DFT results

With r2SCAN meta-GGA, we obtain for Si3C4 in No. 44 a unit cell dimension a of 2.941 Å, a unit-cell edge length b of 3.003 Å and a length of lattice vector c of 31.09 Å.

With r2SCAN meta-GGA, we obtain for the Li2YO6I(11-20) surface in No. 148 (10.3 Å thick film) a theoretical lowest direct bandgap of 1.829 eV.

With DFT (PBEsol), we obtain for a (001)-oriented slab of CeTeCl (film thickness ~8 Å) a net magnetic moment μ of 0.3 μ_B/atom.

Calculations on a neutral Zn vacancy (site 4 of 5) in CdZn5S6 in Cm (24-atom cell) with AK13 (remark: doubtful: the moment doesn't fit the electron count, so bands are partly filled on this k-mesh) yield a theoretical largest E_g near the Fermi energy of 3.319 eV and a theoretical HOMO-LUMO energy gap ΔE_HL of 0.000 eV.

With DFT (PBEsol), we obtain for CsCdAs in No. 129 (remark: without LO-TO splitting) a highest-frequency Γ mode without LO–TO splitting of 168 cm^-1.

With DFT (PBEsol), we obtain for a Ga dopant on an Al site (GaAl) in Y2Cu3Zn4Al in No. 115 (1 out of 4) a ΔE_sub of 0.0 eV.

Calculations on Hf4NbC5 in No. 166 with r2SCAN meta-GGA yield a unit cell dimension a of 3.256 Å and a length of lattice vector c of 39.91 Å.

With r2SCAN meta-GGA, we obtain for the Cs2BaSn2S4(010) surface in No. 12 (8.3 Å thick film) an ionisation energy of 3.5 eV.

Calculations on the Cs2AgIrCl6(110) surface in No. 225 (7.1 Å thick film) with DFT (PBEsol) yield an electron affinity of 4.8 eV.

Calculations on NiCu3 in No. 187 with DFT (PBEsol) yield a net magnetic moment μ of 0.0 μ_B/atom.

With DFT-LDA, we obtain for YSc4In3N8 in No. 10 a theoretical largest E_g near the Fermi energy of 0.955 eV and a theoretical HOMO-LUMO energy gap ΔE_HL of 0.955 eV.

Calculations on a neutral vacancy on the O sublattice (VO) (site 1 of 3) in WTi3O8 in No. 71 (36-atom host supercell, chemical potentials taken from the elemental phases) with DFT (PBEsol) (remark: doubtful) yield a formation enthalpy of 5.3 eV.

Calculations on a neutral vacancy on the Sn sublattice (VSn) in SnSi2N4 in No. 9 (cell size N_atoms = 28) with r2SCAN meta-GGA yield a M_tot per cell of 4 Bohr magnetons.

With r2SCAN meta-GGA, we obtain for the PtPdZn4(100) surface in No. 12 (16.2 Å thick film) an E_vac − E_F of 3.9 eV.

With r2SCAN meta-GGA, we obtain for a Si dopant on a Sb site (SiSb) in PdNiSb in No. 216 (1 out of 8) a ΔE_sub of 0.5 eV.

Calculations on a Zr dopant on a Ca site (ZrCa) in CaPd6Bi in No. 123 (1 out of 4) with r2SCAN meta-GGA yield an electronic density of states near the Fermi level (within about 0.4 eV) of 0.404 states/eV per atom.

With HSE06 hybrid DFT, we obtain for the YSc2In2N5(110) surface in No. 139 (7.0 Å thick film) a theoretical band gap of 1.2 eV.

Calculations on the ordered In0.5Ga0.5As0.5Sb0.5(110) surface in No. 17 (4.3 Å thick film) with r2SCAN+rVV10+SOC yield an electron affinity of 3.8 eV.

Calculations on a Pb dopant on a Cu site (PbCu) in Cu2HgSiS2Te2 in No. 5 (1 out of 8) with vdW-DF yield a theoretical largest E_g near the Fermi energy of 0.372 eV and a theoretical HOMO-LUMO energy gap ΔE_HL of 0.000 eV.

With BEEF-vdW, we obtain for the NbCo(10-10) surface in No. 194 (8.6 Å thick film) an electronic density of states near the Fermi level (within about 0.2 eV) of 1.298 states/eV per atom.

With HSE12s, we obtain for an atomically thin sheet of GaAlSe3 an electron affinity of 4.4 eV.

Calculations on the TaCo4Al5(101) surface in No. 123 (8.3 Å thick film) with DFT (PBEsol) yield an E_surf of 2.9 J/m^2.

With r2SCAN meta-GGA, we obtain for K2HfHF5 in No. 38 (remark: doubtful) a harmonic average of the effective mass of holes over crystal directions of 7.952 m_0.

With DFT (PBEsol), we obtain for TaPd2Cu in P4/mmm an electronic density of states near the Fermi level (within about 0.4 eV) of 0.610 states/eV per atom.